First-principles data

Crystal & Symmetry & Case & Method & Near-Fermi-level density of states (DOS, window half-width ≈ 0.4 eV) [states/eV per atom] \\
\hline
MgIrO4 & P21/c & neutral O interstitial, 24-atom cell & LDA & 0.620 \\